DFT-r2SCAN predicts that Ca2FeAgN (P4/mmm) has a resistivity times mean free path along worst axis of 20.1 ×10⁻¹⁶ Ω m².

DFT-r2SCAN predicts that Sc3Ni20B6 (Fm-3m, No. 225) has a states at the Fermi level of 0.56 per eV per atom.

DFT-r2SCAN gives ScCoCuAl (F-43m) an absorption of a small sphere in water (400 to 700 nm) of 20 μm²/μm³ and an absorption of a small sphere in water (700 to 1350 nm) of 6.7 μm²/μm³.

DFT-r2SCAN predicts that Cs2I3O8(IO3) (P6_3, No. 173) has an electron mass (in the ab plane) of 1.9 m_e and an electron mass (along c) of 35 m_e.